First-principles data

Compound; Case; Method; Remark; eQV_zz/h for ³⁵Cl [MHz]; EFG asymmetry parameter η
α-Al2O3; Y_Al-Cl_O pair, charge +2, spin 1/2, about C1 symmetry, nucleus: Cl with 3 Al at 2.15 to 2.25 Å and 1 Y at 2.55 Å, part of the defect, 6.12 Å from the atom with the most spin; DFT-HSE06; the sign means little, as η is near 1; 13.9; 0.98